First-principles data

Calculations on the In–N complex (In<sub>Zn</sub>–N<sub>O</sub>) in wurtzite ZnO (charge 0, atom: In with 1 N at 2.04 Å and 3 O at 2.09 Å, part of the defect) with r²SCAN ΔSCF (remark: such values missed their lab check, which had only other elements) yield an In 3d XPS chemical shift vs. In on the Zn site (q = +1) of -1.02 eV, an initial-state In 3d binding-energy shift with respect to the In_Zn defect with charge +1 of -0.89 eV and a final-state relaxation contribution to the In 3d BE shift (reference: In on the Zn sublattice at charge +1) of -0.13 eV.
Calculations on the nearest metal to an H on metal at an O vacancy holding two H (charge 0) in amorphous multicomponent oxide with In, Ga and Zn cations in a mole ratio of 10:1:1 with r²SCAN ΔSCF (remark: not checked against measurements; a learned potential made the glass) yield an In 3d XPS binding-energy shift from the element's average in the defect-free film (mean over 7 In-occupied sites) of 0.03 eV, a minimum In 3d core-level binding-energy shift over 7 In sites (relative to the In mean in the defect-free film) of -0.23 eV, an E<sub>b</sub>(In 3d, highest of 7 In sites) − E<sub>b</sub>(In 3d, defect-free film mean) of 0.30 eV and a 1σ spread of the In 3d core-level binding-energy shift over 7 sites where that atom is In of 0.23 eV.
With r²SCAN ΔSCF on HSE06 geometries, we obtain for an In atom (bonded to 4 O at 2.08 to 2.29 Å and 1 In at 3.00 Å; 2.0 Å from the defect's centre; 6.0 Å into the amorphous InGaZnO4 from the interface) at an O vacancy (charge 0; 6.4 Å into the amorphous InGaZnO4 from the interface) in a stack of amorphous InGaZnO<sub>4</sub> capped with amorphous Al<sub>2</sub>O<sub>3</sub> (remark: atoms' shifts narrowly missed their lab check; one small model of the interface) an indium 3d binding energy minus its average over the interior of the amorphous InGaZnO<sub>4</sub> lacking the defect of -0.35 eV.
Calculations on an In atom (with a share of the trapped electrons; neighbours O at 2.11 and 2.26 Å; nearest metal Ga at 2.91 Å; 2.31 Å from the defect) at an O vacancy holding one H (charge -1; as H on metal; the missing O was bonded to 1 In, 1 Ga and 2 Zn; nearest metals Zn at 1.9 Å, Ga at 1.9 Å, In at 2.3 Å, Zn at 2.4 Å and Ga at 3.5 Å) in a-InGaZnO<sub>4</sub> (low density, 5.53 g/cc) with HSE06 ΔSCF on r²SCAN geometries (remark: not checked against measurements; a learned potential made the glass; it may ionize in a larger cell; metals trap two of the electrons, and in HSE06 such forms are almost never as stable as charge +1; without the cell's charged background, about 0.2 eV higher per unit of positive charge) yield an In 3d core-level binding energy shift relative to the In average in the defect-free film of -0.55 eV.
With HSE06 ΔSCF on r²SCAN geometries, we obtain for an In atom (neighbours O at 2.10, 2.13, 2.13, 2.14 and 2.15 Å; nearest metal Zn at 2.97 Å) in amorphous multicomponent oxide with In, Ga and Zn cations in a mole ratio of 2:1:2 (quenched, defect-free, sample ID 3) (remark: not checked against measurements; a learned potential made the glass) an In 3d core-level binding energy shift relative to the In average in the defect-free film of -0.25 eV.
With HSE06 ΔSCF on r²SCAN geometries, we obtain for an In atom (neighbours O at 2.05, 2.13, 2.16, 2.17 and 2.37 Å; H at 1.93 Å; nearest metal In at 3.03 Å; 1.93 Å from the defect) at interstitial H (charge -1; as H on metal; nearest metals In at 1.9 Å, In at 2.0 Å, In at 2.9 Å, In at 3.0 Å and In at 3.2 Å) in In<sub>2</sub>O<sub>3</sub> in the amorphous phase (remark: not checked against measurements; a learned potential made the glass; usually not the lowest form at this charge; without the cell's charged background, about 0.2 eV higher per unit of positive charge) an In 3d core-level binding energy shift relative to the In average in the defect-free film of -0.54 eV.
Calculations on an In atom (neighbours O at 2.05, 2.13, 2.13, 2.17 and 2.19 Å; nearest metal Zn at 2.91 Å) in amorphous multicomponent oxide with In, Ga and Zn cations in a mole ratio of 1:3:6 (quenched, defect-free, sample ID 1) with LAK ΔSCF on r²SCAN geometries (remark: not checked against measurements; a learned potential made the glass) yield an In 3d core-level binding energy shift relative to the In average in the defect-free film of -0.10 eV.
With PBEsol ΔSCF on r²SCAN geometries, we obtain for O substituting for P (O<sub>P</sub>) in cubic InP [F-43m] (charge +1, atom: In with 1 O at 2.34 Å and 3 P at 2.57 Å, 2.3 Å from the defect) (remark: such values missed their lab check, which had only other elements; one k-point can split like atoms by about 0.3 eV) a ΔE<sub>B</sub>(In 3d) relative to the perfect crystal of 0.58 eV.